Computed values

At the r2SCAN level, Ti2CoIn [C2/m] shows a volume of 16.7 Å³/atom.
According to PBEsol, SrCaMgPBi [Cmc21] has a volume of 28.5 Å³/atom.
According to PBEsol, Rb₂VSe₅ [C2] (remark: not the ground state) has a volume of 32.0 Å³/atom.
According to MACE-MPA-0+D3(BJ) (machine-learned potential), TlCdSbBr₆ [P312] has a volume of 36.9 Å³/atom.
According to PBEsol, HfV₈Mo₃ [P3m1] has a volume of 14.3 Å³/atom.
At the r2SCAN level, CdPb₅S₆ [C2/m] shows a volume of 25.6 Å³/atom.
At the rev-vdW-DF2 level, Cr₃Pd [Pm3̄n] shows a volume of 12.3 Å³/atom.
At the PET-MAD-S 1.6 (machine-learned potential) level, Sc₆Te₂Se [C2/m] shows a volume of 22.8 Å³/atom.
At the PBEsol level, Ga₅AlSb₄As₂ [P1] shows a volume of 26.6 Å³/atom.
At the r2SCAN level, PtPd₅P [P4/mmm] shows a volume of 15.1 Å³/atom.
At the PBEsol level, Zr₂PtSi₂Ge [Pmn2₁] shows a volume of 16.4 Å³/atom.
At the PBE0 level, Be₂CuGaSe₄ [I4̄2m] shows a volume of 19.5 Å³/atom.
At the r2SCAN level, CsNa₂TaSeS₃ [Cm] shows a volume of 30.4 Å³/atom.
According to PBEsol, SrIrNiZn [R3m] has a volume of 19.8 Å³/atom.
At the PBEsol level, V2Pd5Au [I4/mmm] (remark: not the ground state) shows a volume of 14.5 Å³/atom.
At the SevenNet-0 (machine-learned potential) level, Sn₂BO₃Br [P321] shows a volume of 20.2 Å³/atom.